Calculations on the gas-phase reaction TiCl(OMe)3 → TiCl(OMe)2 + OMe with ωB97M-V//PBE0-D3(BJ) (remark: not checked against measurements; unsure, as CCSD(T) disagrees) yield a bond dissociation enthalpy at 298 K of 369.7 kJ/mol, a Δ_rG (298 K, 1 bar) of 315 kJ/mol, a Δ_rG (500 K, 1 bar) of 276 kJ/mol and a Δ_rG (700 K, 1 bar) of 236 kJ/mol.
Calculations on the gas-phase reaction Li(NEt2) → Li + NEt2 with CCSD(T)//PBE0-D3(BJ) (remark: not checked against measurements) yield a bond dissociation enthalpy at 298 K of 254.6 kJ/mol.
With ωB97M-V//PBE0-D3(BJ), we obtain for the gas-phase reaction SiCl2(AsH3) → SiCl2 + AsH3 (remark: not checked against measurements) a bond dissociation enthalpy at 298 K of 17.3 kJ/mol, a Δ_rG (298 K, 1 bar) of -21 kJ/mol, a Δ_rG (500 K, 1 bar) of -48 kJ/mol and a Δ_rG (700 K, 1 bar) of -75 kJ/mol.
Calculations on the gas-phase reaction MoFCl5 → MoCl5 + F with ωB97M-V//PBE0-D3(BJ) in PySCF yield a bond dissociation enthalpy at 298 K of 246.9 kJ/mol.
With PBE0-D3(BJ), we obtain for the gas-phase reaction AlMe2Br → AlMe2 + Br (remark: not checked against measurements) a bond dissociation enthalpy at 298 K of 432.9 kJ/mol and an entropy of reaction, ΔS_rxn (T = 298 K, P = 1 bar) of 125 J/(mol K).
Calculations on the gas-phase reaction PdCl2(PMe3)2 → PdCl(PMe3)2 + Cl with r²SCAN-D4//PBE0-D3(BJ) (remark: not checked against measurements) yield a bond dissociation enthalpy at 298 K of 368.2 kJ/mol.
With ωB97M(2)//PBE0-D3(BJ), we obtain for the gas-phase reaction AlH3(NEtMe2) → AlH3 + NEtMe2 (remark: this method missed its lab check) a bond dissociation enthalpy at 298 K of 133.9 kJ/mol.
Calculations on the gas-phase reaction HfCl3(NC4H8) → HfCl3 + NC4H8 (NC4H8: pyrrolidino) with ωB97M(2)//PBE0-D3(BJ) (remark: not checked against measurements) yield a bond dissociation enthalpy at 298 K of 406.0 kJ/mol.
Calculations on the gas-phase reaction ZrF4(py) → ZrF4 + pyridine (py: pyridine) with PBE0-D3(BJ) (remark: not checked against measurements) yield a bond dissociation enthalpy at 298 K of 96.9 kJ/mol and an entropy of reaction, ΔS_rxn (T = 298 K, P = 1 bar) of 145 J/(mol K).
Calculations on the gas-phase reaction SnCl2(OMe2) → SnCl2 + Me2O with r²SCAN-D4//PBE0-D3(BJ) (remark: not checked against measurements) yield a bond dissociation enthalpy at 298 K of 70.3 kJ/mol.
Calculations on the gas-phase reaction GaCl(OH)2 → GaCl(OH) + OH with PBE0-D3(BJ) (remark: not checked against measurements) yield a bond dissociation enthalpy at 298 K of 404.6 kJ/mol and an entropy of reaction, ΔS_rxn (T = 298 K, P = 1 bar) of 162 J/(mol K).
With ωB97M-V//PBE0-D3(BJ), we obtain for the gas-phase reaction AlCl(NMe2)2 → Al(NMe2)2 + Cl (remark: not checked against measurements) a bond dissociation enthalpy at 298 K of 521.7 kJ/mol, a Δ_rG (298 K, 1 bar) of 481 kJ/mol, a Δ_rG (500 K, 1 bar) of 453 kJ/mol and a Δ_rG (700 K, 1 bar) of 424 kJ/mol.